Computed values

Within WC, RbLi₂Bi (R3̄m, #166) is found to have an elastic tensor component C33 of 20.85 GPa, an elastic tensor component C44 of 5.03 GPa, a νH of 0.193, a polycrystalline longitudinal elastic wave velocity vl of 2.714 km/s, a speed of sound (shear waves, polycrystal) of 1.674 km/s and a Debye temperature from elastic constants of 174.7 K.

Within PBEsol, La3FeSb (P4mm) is found to have an elastic tensor component C33 of 106.0 GPa, an elastic tensor component C44 of 23.12 GPa, a νH of 0.297, a polycrystalline longitudinal elastic wave velocity vl of 3.505 km/s, a speed of sound (shear waves, polycrystal) of 1.884 km/s and a Debye temperature from elastic constants of 207.7 K.